Simulation summary

hybrid DFT (HSE06) predicts that calcium metagermanate (R$\bar{3}$m, rhombohedral) has a net spin moment of 0.0 μ_B/atom.
HSE06+D3 predicts that InTe$_3$Y (Cmc2$_1$, orthorhombic) has a computed band gap of 0.6 eV.
HSE06, with r2SCAN's spin-orbit correction predicts that anticotunnite cesium selenide has a computed band gap energy E$_g$ of the photodiode material of 2.87 eV.
DFT (r2SCAN) predicts that the (210) surface of Ag2B2SeS3 (C2) has a γ$_{surf}$ of 0.3 J/m².
DFT-PBEsol predicts that Zr6ReBi2 (P-62m) has an Allen–Dynes log-average phonon frequency (SOC included) of 9.7 meV, a clean-limit London penetration depth with spin-orbit coupling of 108 nm, a coherence length ξ of the defect-free superconductor with spin-orbit interaction of 33 nm, a relative width of the superconducting gap distribution on the Fermi surface (SOC included) of 33 % and an electron–phonon coupling constant times mean square phonon energy, including spin–orbit coupling of 142 meV².
Boltzmann equation in r2SCAN, with Ca's mass set to 160 predicts that Ca2Mn3O8 (C2/m) (temperature: 300, mass of: Ca, mass: 160.0) (remark: without scattering by spins) has a r2SCAN Boltzmann-transport lattice thermal conductivity κ$_{lat}$ at room temperature, averaged over x, y and z, with the mass of one element artificially changed of 10.77 W m⁻¹ K⁻¹, a r2SCAN Boltzmann-transport lattice thermal conductivity κ$_l$ along the best-conducting direction at room temperature after mass substitution on one element of 12.56 W m⁻¹ K⁻¹, a minimum over directions of the lattice thermal conductivity κ$_l$ at room temperature from r2SCAN Boltzmann transport with mass substitution on one element of 9.53 W m⁻¹ K⁻¹, a lattice thermal conductivity anisotropy κ$_{max}$/κ$_{min}$ at room temperature with one element's mass changed (BTE, r2SCAN) of 1.32, a mean phonon thermal conductivity of the isotopically pure crystal at room temperature from the Boltzmann transport equation in r2SCAN, with the mass of one element altered of 10.97 W m⁻¹ K⁻¹ and a κ$_{ph}$,a (300 K, r2SCAN BTE, modified mass for one atomic species) of 9.58 W m⁻¹ K⁻¹.
DFT (r2SCAN) gives AlBa$_2$Pt (Amm2, orthorhombic) a shear elastic modulus of 10 GPa and a Young's modulus of 27 GPa.
DFT (r2SCAN) predicts that Li4CoTeO6 (C2) has a calculated density of 4.65 g cm⁻³, an energy relative to competing phases of 28 meV per atom and an E$_{coh}$ per atom of 4.32 eV/atom.
DFT (r2SCAN) predicts that BaPb (Cmcm, orthorhombic) has a B$_0$ of 27 GPa.
DFT (r2SCAN) gives the (001) surface of cesium telluride (Pnma, orthorhombic) a γ$_{surf}$ of 0.2 J/m².
DFT (r2SCAN) gives In$_5$La (P4/mmm, tetragonal) a ΔE$_f$ of -0.4 eV/atom.
time-dependent r2SCAN predicts that AlB2-type ScB2 (P6/mmm) has a main EELS peak energy (TDDFT) of 20.9 eV.